compound & space group & system & theory & result \\
\hline
SrMgCu2Zn2 & P-3m1 & on the lattice of SrMgAu2Zn2 & r2SCAN & lowest ω_opt(Γ) (< 0 if imaginary) 68.04 cm-1 \\
InS₅ScTe & #1 & - & PET-MAD-S 1.6 (machine-learned potential) & lowest ω_opt(Γ) (< 0 if imaginary) 49.84 cm-1 \\
AlAuHf & #194 & in the NbAuAl lattice & HSE12 & lowest ω_opt(Γ) (< 0 if imaginary) 50.97 cm-1 \\
S₃SeTi₂ & #12 & in the Zr₂S₃Se lattice & r²SCAN+D3(BJ) & lowest ω_opt(Γ) (< 0 if imaginary) -87.66 cm-1 \\
Cd4SSe3 & R3m & -2% biaxial strain in the (0001) plane & r2SCAN & lowest ω_opt(Γ) (< 0 if imaginary) 26.31 cm-1 \\
NbBTe & R-3m & - & r²SCAN+D3(BJ) & lowest ω_opt(Γ) (< 0 if imaginary) 80.03 cm-1 \\
CaLaMgO₆W & #8 & - & r2SCAN & lowest ω_opt(Γ) (< 0 if imaginary) 71.66 cm-1 \\
manganese aluminum & #221 & biaxially strained by +1.6% in the (110) plane, cell otherwise fixed & HSE06 & lowest ω_opt(Γ) (< 0 if imaginary) 260.8 cm-1 \\
Al₃Ru₂ & #164 & in the Al₃Ni₂ lattice & PET-OMat-S (machine-learned potential) & lowest ω_opt(Γ) (< 0 if imaginary) 189.2 cm-1 \\
PtTa₅ & #65 & - & HSE06 & lowest ω_opt(Γ) (< 0 if imaginary) 79.74 cm-1 \\
V₂W & #139 & in the Ta₂W lattice & MACE-MPA-0 (machine-learned potential) & lowest ω_opt(Γ) (< 0 if imaginary) 119.2 cm-1 \\
Mg₂PdY₃ & #123 & - & PBEsol & lowest ω_opt(Γ) (< 0 if imaginary) 66.14 cm-1 \\
Mo₃S₄SeTe & #8 & 4 GPa & r²SCAN+D3(BJ) & lowest ω_opt(Γ) (< 0 if imaginary) 100.7 cm-1 \\
Mg3CdSSeTe2 & Cm & - & r2SCAN & lowest ω_opt(Γ) (< 0 if imaginary) 57.53 cm-1 \\
MgS₄SeZn₄ & #160 & biaxially strained by +3% in the (0001) plane, cell otherwise fixed & PBEsol & lowest ω_opt(Γ) (< 0 if imaginary) 42.89 cm-1; mean high-frequency relative permittivity 5.939; long-wavelength index of refraction (isotropic average) 2.437; optical birefringence (extraordinary minus ordinary) -0.056 \\
As₃La₆P & #8 & - & PBEsol & lowest ω_opt(Γ) (< 0 if imaginary) 62.10 cm-1 \\